formula; symmetry; method; remark; energy of mixing from BP and GaP in the F-43m structure [meV/atom]
GaBP2; P-4m2; GGA-PBE; doubtful: the cell and its end members may not have kept one structure; 232.0